DFT results

substitutional O at the Ru site 0.2 Å below the Ru/Si-terminated (110) surface of CsCl-type RuSi (O relaxes off the site) was studied in rev-vdW-DF2, where its distance from the oxygen atom to its nearest ruthenium neighbor equals 2.08 Å.